Calculated properties

monoclinic Na2Se5 in C2/m, under +0.75% shear between [001] and [010] / HSE03 / strong-absorption onset (α = 10 μm⁻¹): 1.793 eV / optical reflectivity at a wavelength of 589 nm: 39.05 % / n(589 nm): 4.147 / 589 nm extinction coefficient: 0.849 / n(193 nm): 1.437 / 193 nm extinction coefficient: 1.192
trigonal IrRu in P-3m1 / DFT (LDA) / density of electronic states g(E) within roughly 0.2 eV on either side of the Fermi level: 0.940 states/eV per atom
hexagonal mercury oxide, (10-10) in-plane biaxial strain of +1.5% / r2SCAN+D3(BJ) / energy difference ΔE with respect to the unstrained lattice: 1.254 meV per atom / average in-plane stress (tensile positive): 0.980 GPa
trigonal Mo4S3SeTe4 in P3m1 / r2SCAN+rVV10 / average volume per atom: 21.9 A^3/atom
tetragonal LaFeSnN in P4/nmm, (110)-layered antiferromagnetic order / DFT-PBEsol / density of electronic states g(E) within roughly 0.4 eV on either side of the Fermi level: 0.686 states/eV per atom / maximum site-projected spin moment: 1.938 μB / energy difference E − E(FM start): 193.2 meV per Fe atom
rhombohedral Ba2TlSbO6 in R-3 / DFT-HSE06 (remark: doubtful) / harmonic average of the effective mass of holes over crystal directions: 0.720 m_0
hexagonal Zr6IrSb2 in P-62m / vdW-DF-cx / density of electronic states g(E) within roughly 0.2 eV on either side of the Fermi level: 0.802 states/eV per atom
orthorhombic Ba2IrRuIn4 in Amm2 / DFT-PBEsol / density of electronic states g(E) within roughly 0.2 eV on either side of the Fermi level: 0.618 states/eV per atom
orthorhombic MoFe3 in Cmcm / DFT-r2SCAN (remark: doubtful) / density of electronic states g(E) within roughly 0.2 eV on either side of the Fermi level: 0.712 states/eV per atom / spin polarisation near the Fermi level: 30.42 % / maximum site-projected spin moment: 2.631 μB
rhombohedral cesium hexafluoroiodate(V) in R-3m / DFT-r2SCAN / heat of formation: -2.07 eV per atom
orthorhombic Cu2CdGeS2Te2 in Ama2 / DFT-PBEsol / density of electronic states g(E) within roughly 0.4 eV on either side of the Fermi level: 0.161 states/eV per atom
tetragonal CaIn2Sb in P4/mmm, at 1.5 gigapascals / DFT (LDA) / density of electronic states g(E) within roughly 0.2 eV on either side of the Fermi level: 0.432 states/eV per atom / mean Fermi velocity ⟨v_F⟩: 7.516 10⁵ m/s
trigonal Ir3AgCu2 in P3m1 / MACE-MPA-0 (machine-learned potential) / bulk modulus: 210 GPa
tetragonal Ga2Al4P3Sb3 in P-4m2, (001) in-plane biaxial strain of -3.6% / MACE-MPA-0 (machine-learned potential) / average volume per atom: 24.0 A^3/atom
orthorhombic MoPt in Pmma, under uniaxial strain of +0.5% in the [100] direction / revTPSS / density of electronic states g(E) within roughly 0.2 eV on either side of the Fermi level: 0.725 states/eV per atom / mean Fermi velocity ⟨v_F⟩: 3.748 10⁵ m/s
monoclinic Zr2VS4Te2 in Cm, under +1.5% shear between [010] and [001] / r2SCAN+D3(BJ) / average nearest-neighbor distance: 2.546 Å / shortest bond length from S to its first coordination sphere: 2.368 Å / longest S bond length in the first coordination shell: 2.567 Å
tetragonal LaVNO in P4/mmm / PET-OMat-S (machine-learned potential) / bulk modulus: 128 GPa
trigonal caesium nitrite in P3121 / revM06 / theoretical direct gap E_g,dir: 6.718 eV
orthorhombic Fe5Ni6Al in Immm, under uniaxial strain of +0.75% in the [001] direction / DFT-PBEsol / average volume per atom: 10.9 A^3/atom
stannite Cu2ZnGeSe4 in I-42m, +2% biaxial strain in the (100) plane, other dimensions held / DFT-r2SCAN / average nearest-neighbor distance: 2.439 Å / shortest bond length from Zn to its first coordination sphere: 2.510 Å / longest Zn bond length in the first coordination shell: 2.510 Å
rhombohedral VHfTaS6 in R-3, ordering with R-3 symmetry, 0% of pairs unlike / r2SCAN+D3(BJ) / theoretical electronic band gap: 0.00 eV
Hf2Sn2S5Se3 in Pm, on the lattice of Hf2Ti2S5Se3 / DFT (LDA) / density of electronic states g(E) within roughly 0.4 eV on either side of the Fermi level: 0.191 states/eV per atom
cubic PtAg3 in Pm-3m, at 12 gigapascals / DFT-r2SCAN / unit-cell edge length a: 3.960 Å / ρ_calc: 13.87 g/cm3 / average nearest-neighbor distance: 2.800 Å / shortest bond length from Pt to its first coordination sphere: 2.800 Å / longest Pt bond length in the first coordination shell: 2.800 Å / relative volume change: -6.891 %
orthorhombic AuIn in Pnma / DFT-r2SCAN / unit-cell edge length a: 6.857 Å / lattice constant b: 3.972 Å / c-axis length: 6.247 Å / ρ_calc: 12.17 g/cm3 / average nearest-neighbor distance: 2.810 Å / shortest bond length from Au to its first coordination sphere: 2.810 Å